Relaxed structures from a DFT study of Cr on Al's site at the 1/2⟨110⟩ 60° dislocation in Al (Fm-3m)

They can include metastable forms and reference structures, such as a clean host or a free molecule. Learned potentials proposed many of the starting structures, and made any amorphous part.

The defect in the dipole's cell (Al629Cr, net moment 1.5 μB), relaxed in PBEsol with the first 423 atoms held:
630
Lattice="43.3893 0 -0.7098 1.2841 27.7781 0.7352 0 0 8.5178" pbc="T T T"
Al 42.283 10.453 -0.291
Al 39.009 12.646 -0.262
Al 24.313 5.518 -0.17
Al 40.767 8.048 -0.192
Al 37.442 10.248 -0.186
Al 34.174 12.468 -0.155
Al 36.067 0.99 -0.058
Al 32.639 3.179 -0.118
Al 37.671 3.33 -0.068
Al 29.294 5.449 -0.14
Al 34.268 5.519 -0.109
Al 39.254 5.678 -0.104
Al 26.018 7.792 -0.125
Al 30.944 7.769 -0.119
Al 21.109 7.94 -0.125
Al 35.867 7.873 -0.133
Al 27.684 10.086 -0.096
Al 32.569 10.109 -0.125
Al 22.811 10.21 -0.08
Al 41.154 1.187 -0.003
Al 42.734 3.523 -0.03
Al 2.209 8.272 0.344
Al 3.698 10.674 0.251
Al 0.896 5.864 0.652
Al 2.873 1.386 0.794
Al 4.491 3.717 0.83
Al 39.265 24.295 0.781
Al 44.328 24.488 0.819
Al 40.845 26.63 0.753
Al 41.233 19.77 0.943
Al 42.745 22.14 0.854
Al 8.019 1.49 0.991
Al 42.991 15.171 1.014
Al 39.718 17.365 1.043
Al 13.153 1.408 1.09
Al 9.747 3.768 1.118
Al 6.125 5.994 1.135
Al 41.42 12.756 1.096
Al 38.171 14.949 1.142
Al 14.944 3.61 1.175
Al 21.814 5.596 1.242
Al 43.195 8.152 1.166
Al 39.868 10.345 1.187
Al 36.594 12.546 1.214
Al 35.153 3.246 1.332
Al 26.805 5.466 1.262
Al 31.78 5.468 1.298
Al 36.758 5.592 1.316
Al 16.768 5.804 1.251
Al 41.759 5.77 1.322
Al 11.492 6.012 1.274
Al 28.48 7.762 1.299
Al 33.406 7.808 1.298
Al 23.559 7.853 1.292
Al 18.676 8.045 1.302
Al 38.322 7.954 1.264
Al 13.914 8.303 1.338
Al 25.244 10.131 1.331
Al 30.127 10.079 1.312
Al 35.008 10.167 1.269
Al 38.609 1.086 1.392
Al 40.196 3.424 1.367
Al 9.278 8.399 1.398
Al 20.391 10.314 1.353
Al 15.6 10.571 1.396
Al 17.28 12.84 1.433
Al 10.841 10.766 1.463
Al 12.485 13.056 1.479
Al 14.131 15.335 1.505
Al 9.285 15.421 1.545
Al 15.8 17.611 1.541
Al 2.543 26.828 1.519
Al 4.59 8.361 1.597
Al 6.091 10.733 1.584
Al 7.673 13.087 1.55
Al 4.438 15.35 1.617
Al 1.169 17.57 1.647
Al 6.042 17.709 1.586
Al 10.927 17.733 1.557
Al 2.744 19.945 1.594
Al 12.593 20.028 1.586
Al 7.667 20.05 1.58
Al 4.342 22.299 1.57
Al 14.298 22.302 1.631
Al 9.317 22.37 1.6
Al 5.97 24.639 1.578
Al 7.621 26.969 1.622
Al 2.851 12.971 1.67
Al 10.992 24.67 1.651
Al 12.698 26.944 1.728
Al 1.298 10.569 1.763
Al 1.9 3.621 2.147
Al 38.295 26.529 2.14
Al 0.314 1.288 2.159
Al 3.465 5.945 2.217
Al 41.802 24.394 2.223
Al 43.389 26.731 2.198
Al 5.437 1.463 2.298
Al 43.678 19.864 2.326
Al 40.24 22.048 2.268
Al 7.12 3.751 2.441
Al 43.83 12.869 2.449
Al 42.132 17.473 2.403
Al 38.805 19.665 2.425
Al 15.714 1.298 2.523
Al 10.59 1.477 2.476
Al 42.283 10.453 2.548
Al 40.58 15.061 2.495
Al 17.508 3.488 2.596
Al 12.357 3.721 2.583
Al 40.767 8.048 2.648
Al 39.009 12.646 2.577
Al 32.639 3.179 2.722
Al 29.294 5.449 2.7
Al 24.312 5.518 2.669
Al 34.268 5.519 2.73
Al 19.304 5.694 2.663
Al 39.254 5.678 2.736
Al 14.176 5.92 2.684
Al 8.78 6.023 2.666
Al 26.018 7.792 2.714
Al 30.943 7.769 2.72
Al 21.109 7.94 2.714
Al 35.867 7.873 2.706
Al 16.274 8.166 2.736
Al 27.684 10.086 2.743
Al 32.569 10.109 2.714
Al 37.442 10.248 2.653
Al 34.174 12.468 2.684
Al 36.067 0.99 2.781
Al 41.154 1.187 2.837
Al 37.671 3.33 2.771
Al 42.734 3.523 2.809
Al 11.592 8.408 2.785
Al 22.811 10.21 2.76
Al 17.988 10.436 2.791
Al 13.221 10.698 2.846
Al 19.672 12.708 2.832
Al 6.946 8.365 2.88
Al 8.466 10.761 2.934
Al 14.886 12.964 2.875
Al 10.078 13.096 2.929
Al 16.541 15.235 2.907
Al 11.711 15.399 2.942
Al 5.264 13.044 3.023
Al 6.861 15.402 2.995
Al 3.602 17.651 3.031
Al 8.484 17.739 2.988
Al 13.367 17.689 2.969
Al 5.204 20.01 3.003
Al 15.051 19.967 3.008
Al 10.131 20.057 3.002
Al 1.852 22.226 2.984
Al 6.83 22.35 3.002
Al 11.806 22.353 3.037
Al 3.457 24.572 2.968
Al 8.481 24.676 3.034
Al 5.082 26.911 2.983
Al 3.698 10.674 3.091
Al 2.017 15.271 3.087
Al 13.506 24.626 3.097
Al 10.161 26.978 3.105
Al 2.209 8.272 3.184
Al 15.237 26.868 3.173
Al 0.896 5.864 3.491
Al 2.873 1.386 3.633
Al 39.265 24.295 3.62
Al 40.845 26.63 3.592
Al 4.491 3.717 3.669
Al 42.745 22.14 3.694
Al 44.328 24.488 3.658
Al 8.019 1.49 3.83
Al 41.233 19.77 3.782
Al 13.153 1.408 3.929
Al 41.42 12.756 3.935
Al 42.991 15.171 3.853
Al 39.718 17.365 3.882
Al 14.944 3.61 4.014
Al 9.747 3.768 3.958
Al 6.125 5.994 3.974
Al 43.195 8.152 4.005
Al 39.868 10.345 4.027
Al 38.171 14.949 3.981
Al 26.805 5.466 4.102
Al 31.78 5.468 4.137
Al 21.814 5.596 4.082
Al 16.768 5.804 4.09
Al 11.492 6.012 4.114
Al 28.48 7.762 4.138
Al 33.406 7.808 4.137
Al 23.559 7.853 4.131
Al 18.676 8.045 4.142
Al 38.322 7.954 4.104
Al 35.008 10.167 4.108
Al 36.594 12.546 4.053
Al 38.609 1.086 4.231
Al 35.153 3.246 4.171
Al 40.196 3.424 4.206
Al 36.758 5.592 4.155
Al 41.759 5.77 4.161
Al 13.914 8.303 4.177
Al 9.278 8.399 4.238
Al 25.244 10.131 4.17
Al 30.127 10.079 4.152
Al 20.391 10.314 4.192
Al 15.6 10.571 4.235
Al 10.841 10.766 4.302
Al 17.28 12.84 4.272
Al 12.485 13.056 4.318
Al 14.131 15.335 4.344
Al 4.59 8.361 4.436
Al 6.091 10.733 4.423
Al 7.673 13.087 4.389
Al 9.285 15.421 4.384
Al 15.8 17.611 4.38
Al 6.042 17.709 4.425
Al 10.927 17.733 4.397
Al 2.744 19.945 4.433
Al 12.593 20.028 4.425
Al 7.667 20.05 4.419
Al 4.342 22.299 4.409
Al 9.317 22.37 4.44
Al 5.97 24.639 4.417
Al 2.543 26.828 4.358
Al 2.851 12.971 4.509
Al 4.438 15.35 4.456
Al 1.169 17.57 4.487
Al 14.298 22.302 4.47
Al 10.992 24.67 4.49
Al 7.621 26.969 4.461
Al 1.298 10.569 4.602
Al 12.698 26.944 4.567
Al 0.314 1.288 4.998
Al 1.9 3.621 4.986
Al 38.295 26.529 4.98
Al 43.389 26.731 5.037
Al 5.437 1.463 5.137
Al 3.465 5.945 5.056
Al 40.24 22.048 5.107
Al 41.802 24.394 5.062
Al 42.132 17.473 5.243
Al 43.678 19.864 5.165
Al 10.59 1.477 5.316
Al 7.12 3.751 5.281
Al 43.83 12.869 5.289
Al 40.58 15.061 5.334
Al 38.805 19.665 5.265
Al 15.714 1.298 5.362
Al 17.508 3.488 5.436
Al 12.357 3.721 5.422
Al 42.283 10.453 5.387
Al 39.009 12.646 5.417
Al 29.294 5.449 5.539
Al 24.312 5.518 5.508
Al 19.304 5.694 5.502
Al 14.176 5.92 5.523
Al 8.78 6.023 5.506
Al 35.867 7.873 5.545
Al 40.767 8.048 5.487
Al 37.442 10.248 5.493
Al 34.174 12.468 5.523
Al 36.067 0.99 5.62
Al 32.639 3.179 5.561
Al 37.671 3.33 5.61
Al 42.734 3.523 5.648
Al 34.268 5.519 5.57
Al 39.254 5.678 5.575
Al 26.018 7.792 5.553
Al 30.944 7.769 5.56
Al 21.109 7.94 5.553
Al 16.274 8.166 5.576
Al 11.592 8.408 5.624
Al 27.684 10.086 5.582
Al 32.569 10.109 5.554
Al 22.811 10.21 5.599
Al 17.988 10.436 5.63
Al 41.154 1.187 5.676
Al 6.946 8.365 5.72
Al 13.221 10.698 5.685
Al 19.672 12.708 5.671
Al 14.886 12.964 5.714
Al 16.541 15.235 5.746
Al 8.466 10.761 5.773
Al 10.078 13.096 5.768
Al 6.861 15.402 5.835
Al 11.711 15.399 5.781
Al 8.484 17.739 5.827
Al 13.367 17.689 5.809
Al 5.204 20.01 5.842
Al 15.051 19.967 5.847
Al 10.131 20.057 5.841
Al 1.852 22.226 5.823
Al 6.83 22.35 5.841
Al 3.457 24.572 5.807
Al 5.082 26.911 5.823
Al 3.698 10.674 5.93
Al 5.264 13.044 5.863
Al 2.017 15.271 5.926
Al 3.602 17.651 5.871
Al 11.806 22.353 5.877
Al 13.506 24.626 5.936
Al 8.481 24.676 5.873
Al 10.161 26.978 5.945
Al 2.209 8.272 6.023
Al 15.237 26.868 6.012
Al 0.896 5.864 6.33
Al 40.845 26.63 6.432
Al 2.873 1.386 6.472
Al 4.491 3.717 6.508
Al 42.745 22.14 6.533
Al 39.265 24.295 6.459
Al 44.328 24.488 6.497
Al 41.233 19.77 6.622
Al 8.019 1.49 6.669
Al 42.991 15.171 6.692
Al 39.718 17.365 6.722
Al 13.153 1.408 6.769
Al 9.747 3.768 6.797
Al 6.125 5.994 6.814
Al 43.195 8.152 6.845
Al 41.42 12.756 6.775
Al 38.171 14.949 6.82
Al 14.944 3.61 6.853
Al 26.805 5.466 6.941
Al 21.814 5.596 6.921
Al 16.768 5.804 6.929
Al 38.322 7.954 6.943
Al 35.008 10.167 6.948
Al 39.868 10.345 6.866
Al 36.594 12.546 6.893
Al 35.153 3.246 7.01
Al 40.196 3.424 7.046
Al 31.78 5.468 6.976
Al 36.758 5.592 6.995
Al 41.759 5.77 7
Al 11.493 6.012 6.953
Al 28.48 7.762 6.977
Al 33.406 7.808 6.976
Al 23.559 7.853 6.971
Al 18.676 8.045 6.981
Al 13.914 8.303 7.016
Al 25.244 10.131 7.01
Al 30.127 10.079 6.991
Al 20.391 10.314 7.032
Al 38.609 1.086 7.071
Al 9.278 8.399 7.077
Al 15.6 10.571 7.074
Al 10.841 10.766 7.142
Al 17.28 12.84 7.112
Al 7.673 13.087 7.228
Al 12.485 13.056 7.157
Al 14.131 15.335 7.183
Al 9.285 15.421 7.223
Al 15.8 17.611 7.219
Al 10.927 17.733 7.236
Al 4.342 22.299 7.248
Al 2.543 26.828 7.197
Al 4.59 8.361 7.275
Al 6.091 10.733 7.262
Al 2.851 12.971 7.348
Al 4.438 15.35 7.295
Al 1.169 17.57 7.326
Al 6.042 17.709 7.265
Al 2.744 19.945 7.273
Al 12.593 20.028 7.264
Al 7.667 20.05 7.258
Al 14.298 22.302 7.31
Al 9.317 22.37 7.279
Al 5.97 24.639 7.256
Al 10.992 24.67 7.33
Al 7.621 26.969 7.301
Al 1.298 10.569 7.442
Al 12.698 26.944 7.406
Al 0.314 1.288 7.838
Al 1.9 3.621 7.826
Al 38.295 26.529 7.819
Al 3.465 5.945 7.895
Al 40.24 22.048 7.947
Al 41.802 24.394 7.901
Al 43.389 26.731 7.876
Al 5.437 1.463 7.977
Al 43.678 19.864 8.005
Al 7.12 3.751 8.12
Al 43.83 12.869 8.128
Al 42.132 17.473 8.082
Al 38.805 19.665 8.104
Al 15.714 1.298 8.202
Al 10.59 1.477 8.155
Al 40.58 15.061 8.174
Al 17.508 3.488 8.275
Al 12.357 3.721 8.262
Al 19.304 5.694 8.341
Al 8.78 6.023 8.345
Al 14.176 5.92 8.362
Al 16.274 8.166 8.415
Al 11.592 8.408 8.464
Al 17.988 10.436 8.47
Al 13.221 10.698 8.524
Al 19.672 12.708 8.511
Al 6.946 8.365 8.559
Al 8.466 10.761 8.613
Al 14.886 12.964 8.553
Al 10.078 13.096 8.607
Al 16.541 15.235 8.586
Al 11.711 15.399 8.621
Al 13.367 17.689 8.648
Al 3.457 24.572 8.647
Al 5.264 13.044 8.702
Al 6.861 15.402 8.674
Al 3.602 17.651 8.71
Al 8.484 17.739 8.667
Al 5.204 20.01 8.681
Al 15.051 19.967 8.687
Al 10.131 20.057 8.68
Al 1.852 22.226 8.663
Al 6.83 22.35 8.681
Al 11.806 22.353 8.716
Al 8.481 24.676 8.713
Al 5.082 26.911 8.662
Al 2.017 15.271 8.766
Al 13.506 24.626 8.776
Al 10.161 26.978 8.784
Al 15.237 26.868 8.852
Al 25.894 0.866 -0.293
Al 30.965 0.812 -0.183
Al 27.614 3.144 -0.204
Al 22.579 3.28 -0.241
Al 29.324 12.397 -0.081
Al 30.952 14.713 -0.08
Al 24.486 12.5 -0.042
Al 26.14 14.812 -0.012
Al 29.449 19.326 0.055
Al 24.812 19.632 0.14
Al 32.329 21.79 0.207
Cr 26.757 21.859 0.191
Al 28.616 23.972 0.271
Al 23.57 24.261 0.28
Al 25.4 26.425 0.348
Al 30.526 26.273 0.409
Al 34.037 24.05 0.626
Al 35.708 26.414 0.661
Al 37.706 21.956 0.798
Al 23.355 0.968 1.109
Al 18.263 1.183 1.106
Al 36.419 19.537 1.133
Al 28.428 0.827 1.157
Al 25.101 3.198 1.19
Al 20.048 3.379 1.175
Al 34.935 17.131 1.223
Al 33.501 0.884 1.306
Al 30.125 3.13 1.255
Al 31.751 12.409 1.308
Al 33.357 14.767 1.284
Al 26.898 12.43 1.359
Al 22.079 12.602 1.393
Al 28.536 14.735 1.377
Al 23.751 14.895 1.432
Al 30.19 17.014 1.38
Al 31.719 19.448 1.438
Al 18.951 15.119 1.471
Al 25.437 17.227 1.466
Al 20.644 17.402 1.516
Al 27.13 19.573 1.505
Al 22.405 19.691 1.565
Al 17.509 19.874 1.585
Al 29.349 21.707 1.552
Al 24.4 21.938 1.598
Al 19.291 22.122 1.635
Al 26.16 24.096 1.644
Al 31.262 23.94 1.73
Al 21.06 24.35 1.704
Al 16.02 24.547 1.694
Al 27.963 26.328 1.776
Al 22.849 26.552 1.773
Al 17.773 26.763 1.767
Al 33.105 26.287 1.97
Al 35.142 21.867 2.07
Al 36.695 24.197 2.146
Al 25.895 0.886 2.543
Al 20.812 1.071 2.527
Al 37.324 17.243 2.544
Al 27.617 3.147 2.634
Al 22.58 3.278 2.598
Al 35.767 14.841 2.634
Al 30.975 0.823 2.654
Al 32.551 17.075 2.733
Al 34.057 19.447 2.723
Al 29.321 12.401 2.758
Al 24.483 12.499 2.798
Al 30.947 14.714 2.76
Al 26.139 14.795 2.823
Al 27.797 17.094 2.839
Al 21.349 14.997 2.871
Al 23.043 17.283 2.916
Al 29.416 19.36 2.915
Al 18.229 17.505 2.951
Al 24.756 19.551 2.985
Al 19.953 19.775 2.995
Al 32.437 21.813 3.047
Al 26.905 21.861 2.964
Al 21.801 22.03 3.049
Al 16.792 22.219 3.058
Al 28.767 24.058 3.135
Al 23.631 24.226 3.106
Al 18.542 24.445 3.122
Al 30.544 26.299 3.242
Al 25.414 26.434 3.187
Al 20.316 26.654 3.188
Al 34.093 24.074 3.461
Al 35.715 26.423 3.499
Al 37.708 21.959 3.642
Al 18.264 1.182 3.945
Al 28.438 0.832 4
Al 23.358 0.963 3.951
Al 25.102 3.197 4.03
Al 20.046 3.38 4.013
Al 36.419 19.545 3.973
Al 33.511 0.892 4.15
Al 30.129 3.133 4.096
Al 31.751 12.408 4.147
Al 33.355 14.768 4.123
Al 34.934 17.134 4.062
Al 26.898 12.434 4.201
Al 22.077 12.597 4.233
Al 28.537 14.739 4.216
Al 30.178 17.031 4.217
Al 23.747 14.89 4.272
Al 18.949 15.116 4.31
Al 25.431 17.17 4.313
Al 31.712 19.473 4.267
Al 20.647 17.398 4.358
Al 27.093 19.512 4.38
Al 22.369 19.674 4.411
Al 17.514 19.877 4.427
Al 29.608 21.767 4.428
Al 24.355 21.921 4.454
Al 19.295 22.123 4.477
Al 26.2 24.129 4.513
Al 21.077 24.345 4.538
Al 16.021 24.547 4.533
Al 31.396 24.008 4.578
Al 27.983 26.366 4.616
Al 22.87 26.538 4.608
Al 17.774 26.763 4.605
Al 33.123 26.309 4.81
Al 35.126 21.871 4.912
Al 36.687 24.197 4.99
Al 25.895 0.879 5.388
Al 20.813 1.073 5.361
Al 22.579 3.279 5.438
Al 37.322 17.245 5.384
Al 30.976 0.824 5.499
Al 27.617 3.146 5.476
Al 35.766 14.842 5.473
Al 29.321 12.401 5.599
Al 24.483 12.497 5.637
Al 30.948 14.714 5.596
Al 32.547 17.08 5.568
Al 34.055 19.447 5.563
Al 26.139 14.788 5.67
Al 21.348 14.998 5.714
Al 27.799 17.084 5.689
Al 29.41 19.372 5.747
Al 23.043 17.28 5.763
Al 18.229 17.506 5.789
Al 24.753 19.553 5.806
Al 19.955 19.777 5.844
Al 32.408 21.805 5.905
Al 26.888 21.887 5.925
Al 21.802 22.03 5.893
Al 16.791 22.219 5.897
Al 28.778 24.064 5.934
Al 23.624 24.23 5.956
Al 18.543 24.445 5.957
Al 25.42 26.425 6.034
Al 20.313 26.656 6.025
Al 30.553 26.301 6.09
Al 34.06 24.073 6.305
Al 35.709 26.42 6.342
Al 37.699 21.96 6.48
Al 28.432 0.824 6.843
Al 23.359 0.963 6.787
Al 18.262 1.185 6.783
Al 36.416 19.545 6.815
Al 30.127 3.131 6.935
Al 25.102 3.195 6.871
Al 20.049 3.379 6.853
Al 34.935 17.134 6.902
Al 33.503 0.885 6.989
Al 26.898 12.427 7.041
Al 31.752 12.408 6.986
Al 33.356 14.769 6.961
Al 22.08 12.601 7.074
Al 28.538 14.73 7.06
Al 23.751 14.891 7.112
Al 30.186 17.019 7.051
Al 31.725 19.445 7.093
Al 18.952 15.12 7.151
Al 25.439 17.217 7.159
Al 20.645 17.402 7.197
Al 27.12 19.575 7.247
Al 22.406 19.692 7.258
Al 17.509 19.874 7.267
Al 29.334 21.731 7.297
Al 24.398 21.951 7.314
Al 19.29 22.121 7.319
Al 31.258 23.952 7.422
Al 26.169 24.099 7.395
Al 21.059 24.35 7.377
Al 16.02 24.547 7.372
Al 22.847 26.554 7.444
Al 17.773 26.763 7.444
Al 27.973 26.326 7.456
Al 35.103 21.871 7.748
Al 33.105 26.29 7.655
Al 36.682 24.193 7.828
Al 20.809 1.074 8.202
Al 37.324 17.243 8.222
Al 35.767 14.84 8.312
Al 32.55 17.075 8.409
Al 34.05 19.449 8.406
Al 27.802 17.113 8.527
Al 21.352 15.004 8.553
Al 23.046 17.291 8.597
Al 18.228 17.509 8.629
Al 19.971 19.783 8.679
Al 21.834 22.04 8.73
Al 16.788 22.22 8.737
Al 18.542 24.447 8.8
Al 20.305 26.662 8.866
